DFT results

- Mn2Pt9Zn (space group P4/mmm): DFT (r2SCAN) mean Bader basin volume (Mn) 9.5 Å³, mean Bader basin volume (Pt) 16.6 Å³, mean Bader basin volume (Zn) 9.8 Å³
- monoclinic BaScSe3 (space group #12): r²SCAN+rVV10 mean Bader basin volume (Ba) 28.7 Å³, mean Bader basin volume (Sc) 11.2 Å³, mean Bader basin volume (Se) 35.3 Å³
- monoclinic Ca4MgRh (space group #15): DFT (r2SCAN) mean Bader basin volume (Ca) 20.2 Å³, mean Bader basin volume (Mg) 66.2 Å³, mean Bader basin volume (Rh) 41.6 Å³
- rhombohedral K3Au3Sb2 (space group #166): r²SCAN+rVV10 mean Bader basin volume (K) 22.1 Å³, mean Bader basin volume (Au) 28.9 Å³, mean Bader basin volume (Sb) 41.3 Å³